Relaxed structures from a DFT study of the aqueous cleavage of the Si-O bond of SiF3-OSiH3 (a cluster model of SiO2) by acid hydrolysis with H3O⁺; 6 further explicit waters

They can include metastable forms and fragments. Learned potentials proposed many of the starting structures.

The reactants' complex (3 F, 18 H, 8 O and 2 Si atoms, charge +1, singlet), relaxed in B3LYP-D4 in a continuum of water:
31
pbc="F F F"
F 1.089 1.516 -3.065
Si 1.273 0.04 -2.515
F -0.083 -0.464 -1.872
F 1.429 -0.852 -3.828
O 2.557 -0.186 -1.623
Si 3.65 0.261 -0.451
O 0.375 0.072 1.936
O -2.175 0.594 2.665
O -1.874 1.986 -1.087
O 0.679 1.688 -0.254
O -2.26 -2.148 -0.307
O 0.32 -2.362 0.671
O -3.079 0.209 0.3
H 4.915 -0.43 -0.78
H 3.149 -0.179 0.866
H 3.835 1.727 -0.488
H 1.102 0.103 2.578
H -1.215 0.382 2.524
H 0.414 -0.829 1.531
H -2.495 -0.054 3.313
H -2.767 0.354 1.271
H -0.926 1.961 -0.788
H -2.198 2.873 -0.865
H 0.609 1.172 0.587
H 1.143 2.506 -0.024
H -1.324 -2.261 -0.012
H -2.25 -2.309 -1.264
H 1.014 -2.44 -0.004
H 0.441 -3.137 1.244
H -2.743 -0.719 0.016
H -2.606 0.924 -0.276

The products' complex (3 F, 18 H, 8 O and 2 Si atoms, charge +1, singlet), relaxed in B3LYP-D4 in a continuum of water:
31
pbc="F F F"
F -2.792 2.735 -0.543
Si -1.278 2.272 -0.906
F -0.972 1.484 -2.297
F -0.95 3.741 -1.632
O 1.855 -0.36 -1.269
Si 2.348 0.525 -2.595
O -0.107 2.474 0.262
O -0.211 -3.248 0.981
O 0.312 -1.08 2.542
O 1.534 0.642 1.083
O -0.519 -1.519 -1.091
O -1.68 0.648 -0.206
O -2.002 0.376 2.316
H 1.623 0.055 -3.798
H 2.086 1.965 -2.369
H 3.805 0.313 -2.75
H 1.07 -0.059 1.674
H 0.359 3.325 0.234
H 0.978 -0.839 -1.308
H -0.988 -3.77 1.24
H 0.504 -3.896 0.865
H 0.162 -1.929 2.051
H 0.746 -1.314 3.378
H 1.752 0.21 0.185
H 0.861 1.366 0.858
H -0.455 -2.222 -0.395
H -0.935 -1.926 -1.866
H -1.237 -0.188 -0.556
H -1.848 0.546 0.801
H -1.23 -0.191 2.554
H -2.79 -0.135 2.558

An intermediate (3 F, 18 H, 8 O and 2 Si atoms, charge +1, singlet), relaxed in B3LYP-D4 in a continuum of water:
31
pbc="F F F"
F -0.799 3.575 -1.09
Si -1.049 1.995 -0.757
F -2.63 2.131 -1.376
F 0.526 1.902 -0.126
O -0.645 0.859 -1.918
Si -1.511 0.297 -3.232
O -0.417 0.346 2.669
O 1.202 -0.953 -1.257
O -0.33 -2.157 2.246
O -0.544 -2.706 -0.466
O 1.896 1.39 2.115
O -1.647 1.522 0.737
O 2.858 -0.684 0.617
H -1.873 1.412 -4.134
H -2.722 -0.433 -2.794
H -0.599 -0.638 -3.929
H 0.52 0.721 2.6
H 0.643 -0.145 -1.447
H 2.636 0.068 1.218
H 1.882 -0.78 -0.479
H 0.552 -1.677 -0.964
H -0.405 -2.384 1.289
H 0.518 -2.529 2.536
H -0.376 -3.627 -0.725
H -1.422 -2.493 -0.824
H 2.366 2.024 2.679
H 1.537 1.891 1.353
H -0.935 0.79 1.908
H -2.613 1.455 0.789
H -0.369 -0.674 2.48
H 3.75 -0.499 0.28

An intermediate (3 F, 18 H, 8 O and 2 Si atoms, charge +1, singlet), relaxed in B3LYP-D4 in a continuum of water:
31
pbc="F F F"
F -1.892 1.938 -0.269
Si -0.998 1.31 -1.536
F -0.185 0.495 -2.767
F -2.059 1.909 -2.616
O 0.328 2.222 -1.143
Si 1.818 2.422 -1.86
O 0.543 0.221 2.194
O -1.798 -0.837 1.602
O -1.265 -0.245 -0.827
O 2.031 -0.995 0.511
O 0.121 -2.341 -0.987
O -1.237 -3.45 1.111
O 0.403 2.7 1.61
H 2.491 3.498 -1.1
H 1.665 2.819 -3.278
H 2.611 1.174 -1.761
H -0.693 -3.904 1.777
H 0.508 1.231 1.976
H -0.338 -2.906 -0.315
H -0.381 -0.156 2.057
H -2.619 -0.639 2.081
H -0.703 -1.083 -1.053
H -1.607 -0.358 0.126
H 2.553 -0.399 -0.05
H 1.158 -0.241 1.503
H 0.228 -2.875 -1.79
H 1.449 -1.496 -0.107
H -1.709 -1.824 1.551
H -1.972 -4.058 0.929
H 0.33 2.687 0.629
H 1.222 3.182 1.805

An intermediate (3 F, 18 H, 8 O and 2 Si atoms, charge +1, singlet), relaxed in B3LYP-D4 in a continuum of water:
31
pbc="F F F"
F -2.358 2.774 0.994
Si -0.862 2.157 0.814
F -0.401 2.681 2.321
F 0.281 3.055 0.091
O -1.411 1.684 -0.914
Si -2.986 1.425 -1.483
O 0.397 1.372 -2.554
O 0.337 -3.035 1.905
O 1.318 -0.646 2.412
O 3.101 -0.257 0.669
O -0.649 -1.63 -0.293
O -0.581 0.582 1.186
O 1.606 -0.791 -1.545
H -2.822 0.725 -2.773
H -3.672 2.72 -1.671
H -3.696 0.583 -0.5
H 0.934 0.592 -2.241
H 0.985 -3.74 1.74
H 0.999 2.134 -2.557
H -0.736 -0.14 0.521
H -0.268 -3.393 2.576
H 2.103 -0.513 1.734
H 0.997 -1.597 2.3
H 3.866 -0.852 0.727
H 2.646 -0.48 -0.185
H -0.424 -2.271 0.419
H -1.415 -1.993 -0.763
H 0.561 -0.074 2.045
H -0.604 1.565 -1.633
H 1.961 -1.427 -2.185
H 0.794 -1.21 -1.16

An intermediate (3 F, 18 H, 8 O and 2 Si atoms, charge +1, singlet), relaxed in B3LYP-D4 in a continuum of water:
31
pbc="F F F"
F 1.831 -1.938 -1.617
Si 1.853 -0.669 -0.533
F 2.99 -1.404 0.46
F 3.067 0.167 -1.349
O 0.622 0.236 -1.392
Si 0.883 1.274 -2.664
O 1.762 0.629 0.794
O -0.44 -0.668 2.729
O -1.682 -2.621 -0.674
O 0.235 2.667 0.916
O -2 1.117 1.4
O 0.542 -1.561 0.427
O -1.856 0 -0.893
H 1.635 2.479 -2.245
H 1.58 0.607 -3.787
H -0.468 1.691 -3.115
H 1.176 1.471 0.769
H 2.524 0.753 1.38
H -0.841 0.103 -1.085
H 0.224 -0.251 3.302
H -0.837 -1.374 3.266
H -2.235 -3.143 -0.069
H -1.652 -3.121 -1.506
H 0.154 3.222 0.124
H -0.656 2.271 1.061
H -2.848 1.362 1.802
H -1.555 0.484 2.018
H -0.205 -2.027 -0.03
H 0.205 -1.195 1.295
H -2.013 0.426 0.027
H -1.994 -0.989 -0.814
